Calculated properties

- Ta$_{2}$MoGa (space group P4/mmm), Sn on the Ga site, 1/8 substitution: PET-MAD-S 1.6 (machine-learned potential) substitution energy E$_{sub}$ 1.05 eV
- NbMo$_{11}$Al$_{4}$ (space group Amm2), Cd on the Al site (next to 11 Mo and 1 Nb), 1/8 substitution: r2SCAN+rVV10 substitution energy E$_{sub}$ 2.32 eV
- HfZrTi2N4 (space group R-3m), W substituting for Hf, 1 in 4: PBEsol substitution energy E$_{sub}$ 3.35 eV
- Nb$_{8}$C$_{3}$N$_{5}$ (space group Amm2), B on the C site (site 2 of 3), 1/6 substitution: PBEsol substitution energy E$_{sub}$ 1.32 eV
- InGaSe$_{3}$ (space group P2$_{1}$/m), Cd on the In site, 1/8 substitution: HSE06+D3(BJ) (remark: doubtful: it includes the strain energy of another functional's geometry) substitution energy E$_{sub}$ 1.14 eV
- C15 TiCr$_{2}$, Y on the Ti site, 1/8 substitution: PBEsol substitution energy E$_{sub}$ 2.21 eV
- eta-carbide-type Ti$_{3}$Cu$_{3}$O, F on the O site, 1/4 substitution: r2SCAN substitution energy E$_{sub}$ 2.28 eV
- Zn$_{2}$WO$_{4}$ (space group C2/c), Ag on the Zn site, 1/8 substitution: PET-OMAD-S (machine-learned potential) substitution energy E$_{sub}$ 0.81 eV
- NaLiBe$_{2}$P$_{2}$ (space group P$\bar{3}$m1), Au on the Be site, 1/8 substitution: MACE-MPA-0 (machine-learned potential) substitution energy E$_{sub}$ 1.17 eV
- ScFe$_{2}$Al$_{4}$ (space group I4/mmm), Ge on the Al site, 1/16 substitution: MACE-MPA-0 (machine-learned potential) substitution energy E$_{sub}$ 0.01 eV
- CaPtSi (space group P2$_{1}$3), Sn on the Si site, 1/16 substitution: MACE-MPA-0 (machine-learned potential) substitution energy E$_{sub}$ 0.94 eV
- GaAl$_{3}$P$_{2}$As$_{2}$ (space group P$\bar{4}$m2), Ge on the Al site (next to 4 As), 1/12 substitution: PET-OMAD-S+D3(BJ) (machine-learned potential) substitution energy E$_{sub}$ 0.90 eV